Calculated properties

When Cu2RuO6 (P1) is calculated with r²SCAN, the E_f is -0.70 eV atom⁻¹. We ran HSE06 on cubic LaPtSb (F4̄3m) and found that its computed band gap is 0.78 eV. When triclinic In₃NbS₆ (P1) is calculated with r²SCAN+rVV10, the computed min. direct gap is 0.34 eV. We ran PET-MAD, harmonic, on a structure that the potential relaxed and DFT didn't on triclinic AuInHfO₅ (P1) and found that its MLIP-predicted lowest ω_opt(Γ) (< 0 if imaginary) is 63 cm-1, its maximum phonon frequency at Γ from a machine-learned interatomic potential (no NAC) is 731 cm-1, its lowest vibrational wavenumber among modes that double the unit cell (machine-learned force field, negative when imaginary) is 20 cm-1, its largest imaginary phonon frequency from a machine-learning potential (given as negative, 0 if none) is 0 cm-1, its maximum phonon frequency (machine-learning potential) is 807 cm-1 and its mean phonon frequency ⟨ω⟩ (MLIP) is 344 cm-1. We ran r²SCAN on WNF (P-3) (remark: the magnetic order is undecided) and found that its net magnetization is 0.01 μB per atom. We ran r²SCAN on hexagonal Ba₂MnAlN₃ (P6₃mc) and found that its maximum magnetic moment on an individual atom is 2.15 μ_B, its saturation magnetisation μ_0M_s is 0.24 T, its absolute spin polarisation at the Fermi level is 50 % and its min(E_non-FM) − E_FM is 41 meV per magnetic atom. When orthorhombic Mn₅Ge (Cmmm) is calculated with r²SCAN, the incompressibility is 72 GPa. We ran r²SCAN on rhombohedral Y₂O₃ (R3̄c) and found that its ρ is 5.15 g cm⁻³ and its cohesive energy E_c is 7.17 eV atom⁻¹. Experimentally, Y2O3 (cubic, Ia-3) has a density of 5.03 g/cm³ (theoretical density) and a cohesive energy of 7.27 eV per atom (atomization enthalpy at 298 K, thermochemical cycle). When LaRuSiO5 (P21) (no spin) is calculated with r²SCAN, the ρ is 6.04 g cm⁻³ and the cohesive energy E_c is 6.26 eV atom⁻¹. When rhombohedral Sc₁₂Ti₃Fe₅Ni₃Be (R3m) is calculated with r²SCAN, the cell volume per atom is 17.5 A^3/atom. When monoclinic CrZr₂AsSe₄ (C2/m) is calculated with r²SCAN+rVV10, the E_f is -1.22 eV atom⁻¹. When MgB2C6 (Cmce) is calculated with r²SCAN, the E_f is -0.04 eV atom⁻¹.